Simulation summary

Q: What does r²SCAN give for interstitial Ni at the As-core 90° Lomer dislocation in gallium arsenide (No. 216) (Burgers vector 1/2⟨110⟩, line along ⟨110⟩, glide plane (001), core structure: 5/7 ring, one defect per 16.0 Å of line) (remark: this method missed its lab check in Si; the crystal between the cell's cores is strongly sheared)?
A: The E_b to the dislocation (E_b > 0 attractive), E_F − E_VBM = 0.24 eV is 0.64 eV and the E_b to the dislocation (E_b > 0 attractive), E_F − E_VBM = 0.37 eV is 0.64 eV.

Task: estimate the r²SCAN result for Pt interstitial at the Lomer dislocation in silicon (No. 227) (Burgers vector 1/2⟨110⟩, line along ⟨110⟩, glide plane (001), core structure: 5/7 ring, one defect per 15.4 Å of line) (remark: this method missed its lab check; the crystal between the cell's cores is strongly sheared).
Answer: segregation energy to the dislocation for charge state 0, sign chosen so that positive means attraction 1.49 eV

Q: What does r²SCAN give for interstitial oxygen at the 90° Shockley partial with an gallium core in gallium antimonide (No. 216) (Burgers vector 1/6⟨112⟩, line along ⟨110⟩, glide plane (111), core structure: glide set, with the double-period reconstruction, one defect per 17.3 Å of line) (remark: this method missed its lab check in Si)?
A: The segregation energy to the dislocation for charge state 0, sign chosen so that positive means attraction is 1.06 eV.

Task: estimate the PBEsol result for Pt solute substituting for Au at the 60° dislocation with Burgers vector 1/2⟨110⟩ in gold (No. 225) (Burgers vector 1/2⟨110⟩, line along ⟨110⟩, glide plane (111), one defect per 8.7 Å of line) (remark: the same calculation in r2SCAN missed its lab check in other metals).
Answer: defect–dislocation binding energy, positive for attraction 0.03 eV

Q: What does r²SCAN give for V_In at the In core of the 90° Shockley partial dislocation in indium phosphide (No. 216) (Burgers vector 1/6⟨112⟩, line along ⟨110⟩, glide plane (111), core structure: glide set, with the double-period reconstruction, one defect per 16.7 Å of line) (remark: this method missed its lab check in Si; includes the potential of a charged line, which depends on the cell; a neighbour fills the vacancy at the core or in the bulk)?
A: The segregation energy to the dislocation for charge state +1, sign chosen so that positive means attraction is 2.26 eV.

Q: What does HSE06 on r2SCAN geometries give for Si-site Ge at the Si-core 90° partial (Shockley type, basal plane) in silicon carbide (No. 186) (4H polytype, Burgers vector 1/3⟨1-100⟩, line along ⟨11-20⟩, glide plane (0001), core structure: glide set, with the double-period reconstruction, one defect per 12.3 Å of line) (remark: the same calculation in r2SCAN missed its lab check in Si)?
A: The E_b to the dislocation (E_b > 0 attractive), E_F − E_VBM = 0.6 eV is 0.27 eV and the E_b to the dislocation (E_b > 0 attractive), E_F − E_VBM = 2.91 eV is 0.26 eV.

Task: estimate the r²SCAN result for indium on the gallium site at the undissociated screw dislocation in gallium phosphide (No. 216) (Burgers vector 1/2⟨110⟩, line along ⟨110⟩, core structure: glide set, reconstructed with a double period, one defect per 15.4 Å of line) (remark: this method missed its lab check in Si).
Answer: E_b to the dislocation (E_b > 0 attractive), E_F − E_VBM = 0.16 eV 0.33 eV and E_b to the dislocation (E_b > 0 attractive), E_F − E_VBM = 1.38 eV 0.43 eV

Q: What does HSE06 on r2SCAN geometries give for N interstitial at the Lomer dislocation in germanium (No. 227) (Burgers vector 1/2⟨110⟩, line along ⟨110⟩, glide plane (001), core structure: 5/7 ring, one defect per 16.1 Å of line) (remark: the same calculation in r2SCAN missed its lab check in Si; may be much too strong, as the cell's other dislocations add to the shear; an electronic state is unsure; the crystal between the cell's cores is strongly sheared)?
A: The E_b to the dislocation (E_b > 0 attractive), E_F − E_VBM = 0.05 eV is 1.46 eV and the E_b to the dislocation (E_b > 0 attractive), E_F − E_VBM = 0.14 eV is 1.46 eV.

Task: estimate the r²SCAN result for Se on N's site at the threading edge (a-type) dislocation in AlN (P63mc) (Burgers vector 1/3⟨11-20⟩, line along [0001], glide plane (1-100), core structure: 4 ring, one defect per 10.0 Å of line) (remark: this method missed its lab check in Si; the clean core has a lower form, which was corrected for; the core shifts or is rebuilt, so it depends on the defects' spacing).
Answer: segregation energy to the dislocation for charge state +1, sign chosen so that positive means attraction 3.46 eV and segregation energy to the dislocation for charge state 0, sign chosen so that positive means attraction 5.38 eV

Task: estimate the r²SCAN result for Se_N at an a-type edge threading dislocation in gallium nitride (No. 186) (Burgers vector 1/3⟨11-20⟩, line along [0001], glide plane (1-100), core structure: 5/7 ring, one defect per 10.4 Å of line) (remark: this method missed its lab check in Si).
Answer: segregation energy to the dislocation for charge state +1, sign chosen so that positive means attraction 2.25 eV

Task: estimate the r²SCAN result for interstitial hydrogen at the 30° Shockley partial with an antimony core in aluminum antimonide (No. 216) (Burgers vector 1/6⟨112⟩, line along ⟨110⟩, glide plane (111), core structure: glide set, with its core atoms paired along the line, one defect per 17.5 Å of line) (remark: this method missed its lab check in Si; the core shifts or is rebuilt, so it depends on the defects' spacing).
Answer: segregation energy to the dislocation for charge state 0, sign chosen so that positive means attraction 0.97 eV

Task: estimate the r²SCAN result for the Al vacancy at the As core of the 30° Shockley partial in AlAs (F-43m) (Burgers vector 1/6⟨112⟩, line along ⟨110⟩, glide plane (111), core structure: glide set, with its core atoms paired along the line, one defect per 16.1 Å of line) (remark: this method missed its lab check in Si; includes the potential of a charged line, which depends on the cell).
Answer: E_b to the dislocation (E_b > 0 attractive), E_F − E_VBM = 0.69 eV 1.22 eV and E_b to the dislocation (E_b > 0 attractive), E_F − E_VBM = 1.05 eV 1.28 eV

Task: estimate the dielectric-dependent r2SCAN hybrid on r2SCAN geometries result for interstitial silver at the 30° Shockley partial with an tellurium core in cadmium telluride (No. 216) (Burgers vector 1/6⟨112⟩, line along ⟨110⟩, glide plane (111), lowest core structure found, one defect per 18.5 Å of line) (remark: the same calculation in r2SCAN missed its lab check in Si; includes the potential of a charged line, which depends on the cell).
Answer: segregation energy to the dislocation for charge state +1, sign chosen so that positive means attraction 1.19 eV

Task: estimate the HSE06 on r2SCAN geometries result for Cu interstitial at the c-type screw TD in zinc oxide (No. 186) (Burgers vector [0001], line along [0001], lowest core structure found, one defect per 10.4 Å of line) (remark: the same calculation in r2SCAN missed its lab check in Si).
Answer: segregation energy to the dislocation for charge state +1, sign chosen so that positive means attraction 2.66 eV

Task: estimate the r2SCAN on PBEsol geometries result for Nb-site Y impurity at the screw dislocation (b = 1/2⟨111⟩) in niobium (No. 229) (Burgers vector 1/2⟨111⟩, line along ⟨111⟩, one defect per 8.5 Å of line) (remark: this method missed its lab check in other metals).
Answer: defect–dislocation binding energy, positive for attraction 0.37 eV

Q: What does r2SCAN on PBEsol geometries give for Pt-site Hf impurity at the edge dislocation (b = 1/2⟨110⟩) in platinum (No. 225) (Burgers vector 1/2⟨110⟩, line along ⟨112⟩, glide plane (111), one defect per 9.6 Å of line) (remark: this method missed its lab check in other metals)?
A: The defect–dislocation binding energy, positive for attraction is 0.37 eV.

Q: What does r2SCAN on PBEsol geometries give for silicon replacing tantalum at the 71-degree mixed (1/2)⟨111⟩ dislocation in tantalum (No. 229) (Burgers vector 1/2⟨111⟩, line along ⟨111⟩, glide plane (110), one defect per 8.5 Å of line) (remark: this method missed its lab check)?
A: The defect–dislocation binding energy, positive for attraction is 1.22 eV.

Q: What does r²SCAN give for 30° Shockley partial dislocation with an He interstitial in carbon (No. 227) (Burgers vector 1/6⟨112⟩, line along ⟨110⟩, glide plane (111), core structure: glide set, with its core atoms paired along the line, one defect per 10.1 Å of line) (remark: this method missed its lab check in Si)?
A: The segregation energy to the dislocation for charge state 0, sign chosen so that positive means attraction is 3.46 eV.